1. multilayer WS2 (N = 4) with an AbA–CaC–AcA–CbC stacking arrangement, site order: bottom to top, uppercase = anion: rev-vdW-DF2 with spin-orbit coupling (remark: not checked against measurements) CBM weight on layer 1 from the bottom 12 %, CBM weight on layer 2 from the bottom 38 %, CBM weight on layer 3 from the bottom 38 %, CBM weight on layer 4 from the bottom 12 %
2. CH3CH(CH3)OH* dissociation to CH3CH(CH3)O* + H* at the (111) surface of rhodium: harmonic transition-state theory on optB88-vdW//rev-vdW-DF2 (remark: the same calculation in rev-vdW-DF2 missed its lab check on barriers) 200 °C forward rate constant, log10(k/s⁻¹) 6.2, 300 °C forward rate constant, log10(k/s⁻¹) 7.3, 400 °C forward rate constant, log10(k/s⁻¹) 8.1, log10 of the reverse rate constant in s⁻¹ at 300 °C, per site at unit coverages 4.6, common logarithm of the reaction probability per molecule striking the surface from the gas at 300 °C -1.8
3. NH2 adsorbed on α-quartz SiO2(0001) with 9.7 geminal silanols per nm², coverage 0.70 per nm², intact: r²SCAN+rVV10 closest H···N hydrogen-bonding contact, surface O-H as donor 1.67 angstrom, largest change in d(N–H) from the free to the adsorbed molecule -0.005 angstrom
4. InAs (F-43m) with Sn on 3.7% of the In sites (6.6×10²⁰ cm⁻³), periodic array of neutral dopants, at the undoped r2SCAN+rVV10 lattice, no spin-orbit coupling: LAK on r²SCAN geometries (remark: the same calculation in HSE06 missed its lab check) calculated electron-induced band gap change in the pristine host (jellium model, equal carrier density) -0.008 eV
5. prereactive complex in the gas-phase abstraction reaction of Cl atoms with AlH(CH3)2 forming AlH(CH2)(CH3) and HCl, S = 1/2: r²SCAN-D4//ωB97X-D3(BJ) (remark: not checked against measurements) ΔH_298 with respect to the isolated reactants -218.1 kJ/mol
6. AlH(CH3)2Cl(a) → Al(CH3)2Cl(a) + H(a) on NiAl(110)-Al/Ni: rev-vdW-DF2 (remark: this method missed its lab check; the saddle is mainly another motion than the bond's breaking) forward activation barrier from the adsorbed reactant 0.07 eV
7. amorphous Si3N4 with 4.3 NH2 and 4.3 NH per nm², reaction N-H* + MoO2Cl2 → N-MoO2Cl* + HCl at a full inhibitor layer of 1,2-ethanedithiol (bound by ethanedithiol + NH2* → C2H5S2* + NH3; 3.4 per nm²), 1.16 nm² cell, gas at 10 Pa: transition-state theory on r²SCAN+rVV10 (remark: not checked against measurements; its edge-sharing tetrahedra may be unusually reactive; one patch of a glass that a learned potential made; the reference layer relaxed to a lower form; the slab has a lower form; with estimated vibrations) log₁₀ of the net reaction rate per surface site (s⁻¹) at 250 °C, side reactions ignored -7.5, log₁₀ of the net reaction rate per surface site (s⁻¹) at 400 °C, side reactions ignored -6.0, log₁₀ of the net reaction rate per surface site (s⁻¹) at 550 °C, side reactions ignored -5.0
8. amorphous Ga-Zn oxide (Ga:Zn = 1:1), Zn atom (neighbours O at 1.90, 1.97 and 1.99 Å; nearest metal Ga at 2.90 Å; 1.87 Å from the defect) with the most spin in its sphere at an O vacancy (charge +1; the missing O was bonded to 1 Ga and 3 Zn; nearest metals Zn at 1.9 Å, Zn at 1.9 Å, Ga at 2.0 Å, Zn at 2.1 Å and Zn at 3.7 Å): r2SCAN (remark: not checked against measurements; a learned potential made the glass; the isotropic part lacks core polarization; this form is never the stable one in HSE06) Fermi contact term a_iso for ⁶⁷Zn 138 MHz, smallest-magnitude principal component of the zinc-67 hyperfine interaction 130 MHz, ⁶⁷Zn hyperfine tensor eigenvalue of second-largest magnitude 132 MHz, zinc-67 principal hyperfine parameter A of largest magnitude 152 MHz
9. isolated Mg⁰–Bi⁰ atom pair, collision: head-on, energy: CM frame, electronic state: lowest found: scalar-relativistic Hartree-Fock (remark: not checked against measurements; lacks spin-orbit coupling, which matters here) closest-approach distance at 1 eV 2.380 angstrom, closest-approach distance at 3 eV 2.110 angstrom, closest-approach distance at 10 eV 1.731 angstrom, closest-approach distance at 30 eV 1.392 angstrom, closest-approach distance at 100 eV 1.070 angstrom
10. aqueous SiH(OH)2-NHSiH3, before any attack on the bond shown by the dash: B3LYP-D4/C-PCM distance between the central Si and the leaving N 1.708 angstrom
11. cubic LaAl2 (Fd-3m), Al excess of 0.2 at.%: PBEsol + dilute-defect thermodynamics (remark: the same calculation in r2SCAN missed its lab check on diffusion in compounds; a lower path may exist) Ea = E_f + Em for diffusion by the La interstitial mechanism at 300 °C, effective value 6.58 eV
12. HfI4/NiSi(010), clean surface, Pnma setting (b shortest), coverage 0.89 per nm², reacted: split into HfI2 (on Ni and Si), I (on Ni) and I (on Si), 2 Hf-I bonds opened: vdW-DF2 (remark: not checked against measurements; the thin slab distorts; the surface is metastable, as it has a lower form; other products may be lower) reactive adsorption energy from the gas (negative if exothermic) -0.86 eV
13. 4H-silicon carbide (P63mc), Cr_Si, polytype 4H, site Si(h), charge state 0, 2 unpaired e⁻, defect conc. 1E20/cm³, avg. over directions: r²SCAN + T-matrix and Boltzmann transport (remark: this method missed its lab check; leaves out scattering by the defect's spin or reorientation) 300 K lattice thermal conductivity with phonon MFPs boundary-limited to 20 nm 26.0 W/mK, 300 K lattice thermal conductivity with phonon MFPs boundary-limited to 100 nm 58.0 W/mK, 300 K lattice thermal conductivity with phonon MFPs boundary-limited to 1000 nm 118 W/mK
14. Be (P63/mmc), cleavage on the (11-20) plane, cut between atomic planes 1.13 Å apart: r2SCAN areal density of broken bonds 85.8 per nm², longitudinal stiffness coefficient C_nnnn along the plane normal n 325 GPa
15. a-InGaZnO (In:Ga:Zn = 3:1:2), O atom (bonded to 1 Ga and 2 Zn; 3.09 Å from the defect) at an O vacancy holding one H (charge +1; as H on metal; the missing O was bonded to 2 In, 1 Ga and 1 Zn; nearest metals Zn at 2.0 Å, In at 2.1 Å, Ga at 2.3 Å, In at 2.5 Å and Zn at 3.2 Å): r2SCAN (remark: such values missed their lab check; a learned potential made the glass) electric quadrupole coupling constant C_Q of the O-17 nucleus 5.07 MHz, asymmetry ηQ of the quadrupole coupling tensor 0.31
16. monoclinic zirconium oxide, Si_Zr, total magnetic moment 1 μB for q = +1 and 0 μB for q = 0, metastable configuration at q = 0: HISS (remark: it has rearranged away from the named sites; such values missed their lab check) Franck–Condon relaxation energy in charge state +1 after a vertical transition from charge state 0 1.57 eV, dimensionless Huang–Rhys coupling constant S for the defect relaxing in charge state +1 from its charge 0 geometry 39, ħΩ (charge +1, +1/0 configuration coordinate) 36 meV, Franck–Condon relaxation energy in charge state 0 after a vertical transition from charge state +1 1.64 eV, dimensionless Huang–Rhys coupling constant S for the defect relaxing in charge state 0 from its charge +1 geometry 38, ħΩ (charge 0, +1/0 configuration coordinate) 40 meV
17. Al(CH3)F2(ads) → AlF2(ads) + CH3(ads) on Mo(321): harmonic transition-state theory on RPBE//rev-vdW-DF2 200 °C forward rate constant, log10(k/s⁻¹) 11.7, 300 °C forward rate constant, log10(k/s⁻¹) 11.9, 400 °C forward rate constant, log10(k/s⁻¹) 12.0, log10 of the reverse rate constant in s⁻¹ at 300 °C, per site at unit coverages 6.5, common logarithm of the reaction probability per molecule striking the surface from the gas at 300 °C 0.0
18. bare (0001) face of cobalt, reaction HfCp(OMe)3 → Hf(OMe)3* + C5H5* (HfCp(OMe)3 = (cyclopentadienyl)trimethoxohafnium), 0.84 nm² surface unit cell, gas-phase pressure of 10 Pa: transition-state theory on rev-vdW-DF2//r²SCAN+rVV10 (remark: this method missed its lab check on sticking probabilities; crowded by its periodic images; the saddle covers only part of the step; the saddle may be that of another motion; with estimated vibrations) log10(k/s⁻¹) from the adsorbed state at 250 °C 7.2
19. amorphous In-Ga-Zn oxide (In:Ga:Zn = 2:1:1), In atom (bonded to 6 O at 2.08 to 2.38 Å), defect-free, quenched sample 1: r²SCAN with semicore states (remark: such values missed their lab check, which had only other elements; a learned potential made the glass) quadrupole coupling constant C_Q of ¹¹⁵In 232 MHz
20. amorphous HfO2 with 6.7 OH per 100 Å² of surface, reaction O-H* + HfCp(NMe2)3 → O-Hf(C5H5)(NMe2)2* + HNMe2 (HfCp(NMe2)3 = (cyclopentadienyl)tris(dimethylamido)hafnium) at a full inhibitor layer of pivalic acid (bound by tBuCOOH + OH* → C5H9O2* + H2O; 3.3 per nm²), 1.19 nm² surface unit cell, gas-phase pressure of 10 Pa: transition-state theory on r²SCAN+rVV10 (remark: not checked against measurements; a surface atom is drawn up, over an unknown barrier; an unconfirmed saddle; one patch of a glass that a learned potential made; with estimated vibrations) Arrhenius activation energy of the reaction from the adsorbed state at 250 °C 2.64 eV, log10(A / s⁻¹) for the reaction from the adsorbed state at 250 °C 8.1, log10(k/s⁻¹) from the adsorbed state at 250 °C -17.4, log kb (base 10, backward reaction, s⁻¹) at 250 °C 7.3, base-10 logarithm of the reactive sticking coefficient, 250 °C -31.2
21. Y-doped monoclinic ZrO2 (P21/c) with Y on 12.5% of cation sites and charge-compensating vacancies on 3.12% of O sites, coherent with the (001) plane of the polar phase at +2% biaxial strain, in its own most stable orientation, one SQS supercell (Zr28Y4O62): r2SCAN (remark: not checked against measurements) mean strain-clamped static permittivity, electronic plus ionic 19.8, clamped out-of-plane static permittivity, with the long and twofold axes both in the film plane 21.9, mean optical dielectric constant 4.67, lowest principal low-frequency permittivity at constant strain, electronic plus ionic 17.3, intermediate principal low-frequency dielectric constant at constant strain, ionic plus electronic 20.2, maximum principal value of the clamped static dielectric tensor (constant strain) 22.0
22. rock-salt AlN co-doped with 16.7 at.% Mg and 16.7 at.% Si (cation basis), fully relaxed Al32Mg8Si8N48 supercell, one special quasi-random structure: r²SCAN+rVV10 cell volume normalised by the number of cation sites 16.57 Å³
23. bare a-InGaZnO4 surface, O atom (in C5HF6O2; bonded to C, and to Zn of the surface) of reacted hexafluoroacetylacetone (enol) (split into C5HF6O2 (on In and Zn) and H (on O)), coverage 0.86 × 10¹⁴ cm⁻²: PBEsol ΔSCF on r²SCAN+rVV10 geometries (remark: its lab check passed, but had no case like this; one small patch, and a learned potential made the glass; other products may be lower) O 1s BE (vs. E_vac of the adsorbate-free surface, one-point calibration to experiment) 538.18 eV, O 1s binding energy shift relative to the substrate peak 2.09 eV
24. a-InGaZnO (In:Ga:Zn = 1:1:4), O atom (bonded to 1 In and 2 Zn; 3.36 Å from the defect) at an O vacancy (charge 0; the missing O was bonded to 1 In, 1 Ga and 1 Zn; nearest metals In at 1.1 Å, Zn at 1.8 Å, Ga at 2.9 Å, Zn at 3.1 Å and Zn at 3.3 Å): r2SCAN (remark: not checked against measurements; a learned potential made the glass; with the core hole its sign may differ) initial-state O 1s core-level binding energy shift relative to the O average in the defect-free film 0.05 eV, initial-state contribution to the O 1s binding energy shift, referenced to the same atom with no defect present -0.07 eV
25. the second transition state in the aqueous cleavage of the Si-N bond of Si(NH2)2(OH)-NHSiH3 (a cluster model of silicon nitride) by water (helped by ethylenediamine), 3 further explicit waters, etchant at 1 mol/L, associative path; at this point: H transfer: ωB97M-V/SMD//B3LYP-D4 Wiberg bond index of the Si–N bond to the leaving group 0.74, IAO charge on the central Si atom 1.75 e, IAO atomic charge on the departing N atom -1.18 e
26. gaseous tris(acetylacetonato)gallium (Ga(acac)3), Ga atom (bonded to 6 O), free molecule: HSE06 ΔSCF on r²SCAN+rVV10 geometries (remark: its lab check passed, but lacked some of these elements; its calibration, in a metal, may not carry over) Ga 2p3/2 BE (vs. E_vac, one-point calibration to experiment) 1122.69 eV
27. adsorbate-free Cu (111) facet, Br atom (bonded to 3 Cu of the surface) of reacted BrF3 (split into Br (on Cu) and 3 × F (on Cu)), coverage 1.14 × 10¹⁴ cm⁻²: PBEsol ΔSCF on r²SCAN+rVV10 geometries (remark: its lab check passed, but had no case like this; other products may be lower) binding energy of the Br 3d5/2 photoemission line (zero at the Fermi level, calibrated using one measured line) 68.74 eV
28. Al-terminated θ-CuAl2(001) with one Cu atom 1.0 Å below the surface replaced by Pt: BEEF-vdW on rescaled rev-vdW-DF2 geometries (remark: the same calculation in rev-vdW-DF2 missed its lab check on pure metals) substitutional formation energy E_form (Pt supplied by solid platinum, Cu removed to solid copper) -1.96 eV, ΔE_seg (this site minus the equivalent site at 3.5 Å depth) -0.23 eV
29. gas-phase ion-pair formation e⁻ + NsBu2 → CH3CH2CHNCH(CH3)CH2CH3⁺ + CH3⁻ + e⁻, parent molecule: di-sec-butylaminyl radical: r²SCAN-D4//ωB97X-D3(BJ) (remark: not checked against measurements) Eth (thermochemical, 0 K) 8.99 eV
30. borophosphosilicate glass with three B and two P to 14 Si (modelled as Si28B6P4O75), reaction B-O + H2 → B-H + H-O of one molecule with one B-O bond, at one 1.35 Å bond picked as typical, with the attacked B bonded to 3 O, and the leaving O to 1 B and 1 Si at an angle of 142° to the bond: r²SCAN on r²SCAN+rVV10 geometries (remark: barely checked against measurements; the glass is a bond-switching model; probably about 0.2 eV too low, to judge by coupled cluster on molecules) relative TS energy ΔETS (w.r.t. the gas-phase reactant and guest-free glass) 2.15 eV, activation energy Ea from the lowest-energy pre-reaction state at the bond 2.16 eV
31. C_O in an amorphous-SiO2 stack between Ru(0001) electrodes carrying 1.1×10¹⁴ additional O per cm², within the amorphous SiO2 layer, d = 9.2 Å from the electrode's outermost plane, interface 1, 2 Si neighbours, 10.5×10¹³ cm^-2: r2SCAN (remark: one site in one model; includes a wider rearrangement of the stack; not checked against measurements) ΔEf at the electrode Fermi energy (reference states: graphite, O2 molecule) 7.70 eV
32. cubic titanium monocarbide (Fm-3m), ruthenium impurity atoms dissolved, Δμi ≤ 0 and vacancy E_f ≥ 0 as the only bounds on the rich limits, no limits from other compounds: optB86b-vdW on r²SCAN geometries (remark: the same calculation in r2SCAN missed its lab check; this route is in doubt) Ti-rich equilibrium activation enthalpy of diffusion via V_Ti, with its most stable site as the zero of energy 9.58 eV, equilibrium activation energy Q for diffusion via Ti vacancies in the C-rich limit, measured from its lowest-energy site 8.72 eV